hybrid DFT (HSE06) run on K2AgAsBr6 (space group R-3, No. 148) finished: calculated bandgap = 1.91 eV
hybrid DFT (HSE06) run on thallium neodymium yttrium telluride (Tl3Nd2YTe6) (space group C2/m, No. 12) (remark: 4f levels left out) finished: calculated bandgap = 0.95 eV
DFT (r2SCAN) run on ordered Hf0.5Ti0.5Rh (space group Fm-3m, No. 225) finished: calculated bandgap = 0.00 eV
hybrid DFT (HSE06) run on KAu(IO3)4 (space group P1, No. 1) finished: calculated bandgap = 3.59 eV
hybrid DFT (HSE06) run on ammineite (Cu(NH3)2Cl2) finished: calculated bandgap = 3.34 eV
hybrid DFT (HSE06) run on iridium antimonide (IrSb) (space group P63/mmc, No. 194) finished: calculated bandgap = 0.00 eV
hybrid DFT (HSE06) run on Ag2AsPS4 (space group P1) finished: calculated bandgap = 2.75 eV
hybrid DFT (HSE06) run on strontium osmium nitride (Sr2OsN4) (space group P21/m, No. 11) finished: calculated bandgap = 2.74 eV
hybrid DFT (HSE06) run on marcasite ferrous disulfide finished: calculated bandgap = 2.24 eV
hybrid DFT (HSE06) run on potassium silver copper fluoride (K2AgCuF6) (space group Fm-3m, No. 225) finished: calculated bandgap = 1.22 eV
hybrid DFT (HSE06) run on CoIn2IO8 (space group Cmmm, No. 65) finished: calculated bandgap = 2.75 eV
hybrid DFT (HSE06) run on copper palladium bromide (CuPdBr4) (space group C2/m, No. 12) finished: calculated bandgap = 1.94 eV